Computed values

Task: estimate the DFT (r2SCAN) result for a Zn atom (bonded to 4 O; 2.46 Å from the defect) at interstitial H (charge -1; as H on metal; nearest metals Zn at 1.6 Å, In at 1.9 Å, Zn at 2.4 Å, Zn at 2.5 Å and Ga at 2.9 Å) in a-In–Ga–Zn–O with cation ratio In:Ga:Zn = 2:1:3 (remark: such values missed their lab check; a learned potential made the glass; usually not the lowest form at this charge).
Answer: C_Q (e²qQ/h) of ⁶⁷Zn 14.2 MHz and electric field gradient asymmetry parameter 0.36

Task: estimate the DFT (r2SCAN) result for Ge at an Ir site in a-Ir45Ta55 (mean over sites) (remark: a learned potential made the glass).
Answer: electrons lost by Ge according to Bader charge analysis -0.30 e, Ge Bader volume 15.4 Å3, local magnetic moment of Ge 0 μ_B and separation of the germanium atom from its closest neighbor 2.53 Å

Task: estimate the HSE06 on r²SCAN geometries result for an In atom (bonded to 5 O; to 6 O without the defect; 2.36 Å from the defect) at an O vacancy (charge +2; the missing O was bonded to 4 In; nearest metals In at 2.4 Å, In at 2.4 Å, In at 2.6 Å, In at 2.7 Å and Ga at 3.3 Å) in amorphous In-Ga-Zn oxide (In:Ga:Zn = 3:2:1) (remark: such values missed their lab check, which had only other elements; a learned potential made the glass; includes a lasting rearrangement of the glass).
Answer: ¹¹⁵In quadrupolar coupling constant C_Q 157 MHz

Task: estimate the transition-state theory on RPBE//r²SCAN+rVV10 result for the reaction BH2* → BH* + H* (decomposition of an adsorbed fragment; the group's H moves to a surface C atom that is bonded to its site) at the two atoms of one dimer (C-BH2 and bare C) on otherwise H-covered diamond(001)-2×1 (1.01 nm² cell) (remark: r2SCAN+rVV10 missed its lab check on barriers; the surface rearranged as it relaxed).
Answer: common logarithm of the reaction rate constant over the barrier (s⁻¹) at T = 700 °C 7.8, common logarithm of the reaction rate constant over the barrier (s⁻¹) at T = 900 °C 8.7 and common logarithm of the reaction rate constant over the barrier (s⁻¹) at T = 1100 °C 9.4

Task: estimate the r²SCAN+rVV10 result for the reaction AsH3(g) + CH3* → AsH2* + CH4(g) (exchange with a surface group; the molecule's H atom bonds to the surface group's C atom, and the rest of the molecule stays on the surface) at a surface In atom on otherwise clean InSb(110) (a neighbouring Sb bears H, 1.80 nm² cell).
Answer: transition-state Bader charge of the reacting In atom 0.72 e, transition-state Bader charge of the reacting C atom -0.41 e, transition-state Bader charge of the reacting As atom 0.28 e and transition-state Bader charge of the reacting H atom 0.14 e

Task: estimate the HSE06 on r²SCAN geometries result for an extra La atom in amorphous Ta3N5 (charge +3, mean over cells) (remark: not checked against measurements; a learned potential made the glass; a lower path may be missing).
Answer: E_m (10 Å, from lowest-energy site) 6.46 eV

Q: What does DFT (r2SCAN) give for a Ga atom (with a share of the trapped electrons; neighbours O at 1.85, 1.92 and 1.97 Å; nearest metal Zn at 2.44 Å; 1.44 Å from the defect) at an O vacancy with one H 2.4 Å away (charge -1; as H on metal; the missing O was bonded to 3 Ga; the metals nearest to the vacant site are Ga at 1.4 Å, Zn at 2.0 Å, Ga at 2.3 Å, Zn at 3.0 Å and Ga at 3.2 Å) in amorphous In-Ga-Zn oxide (In:Ga:Zn = 1:2:1) (remark: not checked against measurements; a learned potential made the glass; metals trap two of the electrons, and in HSE06 such forms are almost never as stable as charge +1; without the cell's charged background, about 0.2 eV higher per unit of positive charge; with the core hole its sign may differ)?
A: The initial-state Ga 1s binding energy relative to the average for gallium in the defect-free film is -0.15 eV and the initial-state contribution to the Ga 1s binding energy shift, referenced to the same atom with no defect present is -0.05 eV.

Task: estimate the HSE06 (relaxed in HSE06) + transition-state theory with r²SCAN prefactors result for interstitial H in non-crystalline In-Ga oxide of metal ratio In:Ga = 1:2 (mean over sites) (remark: a learned potential made the glass; not checked against measurements; leaves out hops that are too fast for the theory, which lowers the mean).
Answer: log10 k_hop(250 °C) in s⁻¹, minimum-E_a H⁺ transfer to a neighbouring O, defect charge +1 6.0 and log10 k_hop(400 °C) in s⁻¹, minimum-E_a H⁺ transfer to a neighbouring O, defect charge +1 7.6

Q: What does ωB97M-V/SMD//B3LYP-D4 give for the aqueous-phase reaction of NH2O⁻ with GeH(GeH3)(OH)-GeH3 (Ge cluster model) that breaks the Ge-Ge bond (3 further explicit waters, etchant at 1 mol/L, associative path) (remark: this method missed its lab check)?
A: The G_rel of the reactant complex (RC) at 25 °C, with the infinitely separated reactants set to zero is 5.3 kJ mol⁻¹, the ΔG(INT1, adduct) at 25 °C relative to separated reactants is 6.9 kJ mol⁻¹, the Gibbs energy of the 2nd intermediate with respect to the infinitely separated reactants at 25 °C (bond ruptured, new group attached to the centre) is 45.6 kJ mol⁻¹, the ΔG(separated reactants → H-transfer TS3) at 25 °C is 72.9 kJ mol⁻¹ and the relative Gibbs energy of the post-reaction complex (25 °C, separated reactants as zero) is 6.5 kJ mol⁻¹.

Task: estimate the DD-r²SCAN result for C on O's site in wurtzite ZnO in P63mc (net spin 3 μB at charge +1 and 2 μB at charge 0) (remark: one charge is never the lowest (negative U)).
Answer: generalised configuration coordinate offset ΔQ between the +1 and 0 charge states 3.40 amu^½ Å and ΔR_max between charge states +1 and 0 0.19 Å

Task: estimate the DD-PBE0 on HSE06 geometries result for the C–Mg complex (CO–MgZr) in m-ZrO2 (charge +1, spin 1/2, on the O site with 3 Zr at a mean 2.09 Å, about C1 symmetry, nucleus: Mg with 4 O at 1.95 to 2.05 Å and 1 C at 2.10 Å, part of the defect, 2.1 Å from the atom with the most spin) (remark: this charge is never the stable one; the isotropic part lacks core polarization).
Answer: ²⁵Mg isotropic hyperfine coupling constant -43.0 MHz and ²⁵Mg axial hyperfine parameter b (A∥ = a + 2b) -3.14 MHz

Q: What does HSE06 at r²SCAN's lattice give for the N–vacancy complex (NO–VLa) in hexagonal La2O3 in P-3m1 (charge +4, at a 4-fold site of O, C1 symmetry, local vibrational mode: the 3rd highest of 6, mostly of atoms other than the defect's N) (remark: its lab check passed, but had no case like this)?
A: The harmonic vibrational frequency is 1140 cm-1.

Task: estimate the HSE06-D3(BJ)//r²SCAN+rVV10 result for the reaction CH3* + H* → CH4(g) (recombinative desorption) at two bonded surface atoms (Ga-CH3 and Bi-H) on otherwise clean GaAs(110) (1.35 nm² cell) (remark: r2SCAN+rVV10 missed its lab check on barriers).
Answer: activation energy barrier (E_a) 0.95 eV and reverse barrier from the adsorbed products 1.90 eV

Task: estimate the DFT (r2SCAN) result for Sn migration by the vacancy mechanism in cubic Sc2O3 in Ia-3 (path: the lowest for long-range travel, on Sc's site, paired with a vacancy of Sc, charge -2) (remark: a rival form or path lies close; not checked against measurements).
Answer: migration volume ΔV_m = ∂E_m/∂P 2.2 Å3, minimum ∂E_m/∂ε_biax over orientations, (001) plane, tensile strain positive -212 meV/%, maximum ∂E_m/∂ε_biax over orientations, (001) plane, tensile strain positive 99 meV/%, lowest (signed) strain coefficient of the migration energy among orientations, under uniaxial tension along [110] -165 meV/% and upper limit over orientations of the slope of hopping barrier versus tensile strain, uniaxial loading along [110] 65 meV/%

Q: What does DFT (r2SCAN) give for an extra Rh atom in silicon-rich hydrogenated amorphous silicon nitride (SiN:H) with 13% H (charge -1, mean over cells' lowest sites) (remark: this method missed its lab check; the glass is a bond-switching model)?
A: The separation of the rhodium atom from its closest neighbor is 2.21 Å.

Q: What does DFT (PBEsol) give for Pd 3-atom cluster on dimerized Si(100)-(2×1) carrying a single H on every dimer atom (lowest form found, including any reaction with the surface) (remark: the same calculation in r2SCAN+rVV10 missed its lab check; an atom lies within the surface; it reacts with the surface, and a lower structure may well be missing)?
A: The average adatom–adatom binding energy per atom of the cluster, isolated-adatom reference (positive = attractive) is 0.00 eV, the energy per atom relative to the bulk metal is 0.10 eV and the mean adsorption energy per atom relative to free atoms (positive = exothermic) is 4.34 eV.